{"compound": "underdense amorphous InGaZnO₄ of density 5.24 g/cm³", "system": "O atom (neighbours Zn at 1.94 Å (which has 4 O), Zn at 2.05 Å (4 O), In at 2.11 Å (4 O), In at 2.41 Å (6 O)), defect-free quenched configuration #4", "method": "r2SCAN ΔSCF", "remark": "not checked against measurements; a learned potential made the glass", "core-level O 1s binding-energy shift (relative to its element's mean in the defect-free film) [eV]": 0.11}
{"compound": "α-cristobalite SiO₂(101) with 4.9 single Si-OH groups per nm²", "system": "reaction O-SiH2(NHtBu)* + NH3 → O-SiH2(NH2)* + tBuNH2 (co-reactant's ligand exchange; following O-H* + SiH2(NHtBu)2 → O-SiH2(NHtBu)* + tBuNH2; the grafted Si is bonded to one O of the surface), A = 1.63 nm² per surface cell", "method": "transition-state theory on RPBE//r2SCAN+rVV10", "remark": "r2SCAN+rVV10 missed its lab check on barriers; a higher saddle may lie on the way; a lower path may exist; the products lie above the transition state", "log10 of the rate constant of crossing the barrier in s⁻¹ (from the adsorbed state, 300 °C)": 1.1, "log10 of the rate constant of crossing the barrier in s⁻¹ (from the adsorbed state, 400 °C)": 2.6}